Calculated properties

an isolated pair of neutral Ti and Ru atoms, lowest electronic state found, spin-unrestricted; scalar-relativistic r2SCAN; net number of unpaired electrons at 0.25 Å: 0.00; net number of unpaired electrons at 0.3 Å: 2; net number of unpaired electrons at 0.35 Å: 2; net number of unpaired electrons at 0.4 Å: 2; net number of unpaired electrons at 0.6 Å: 2; net number of unpaired electrons at 0.7 Å: 0.00
interstitial H near the interface of pseudomorphic Al0.25Ga0.75N on GaN(0001), 5.0 Å into the Al0.25Ga0.75N from interface 1, the Ga face, (0001), of GaN against Al0.25Ga0.75N, bonded to 1 N at charge +1, bonded to 1 Al + 2 Ga at charge -1; HSE06 (remark: one site in one model; shallow levels aren't counted); q(E_F = E_VBM), GaN: 1 e; stable charge state for the Fermi level at the GaN conduction band minimum: -1 e